1. bcc Mo Σ33 (33.6°) asymmetric grain boundary (-2 -13 5)/(-3 -3 2) with an O interstitial, ML-potential energy ranking 1 of 90 (1 = lowest energy), solute loading 0.72 atoms per nm²: DFT (r2SCAN) shortest O-Mo distance 2.08 Å, Bader charge of the O solute -1.27 e, Voronoi volume of the O solute 11.2 Å³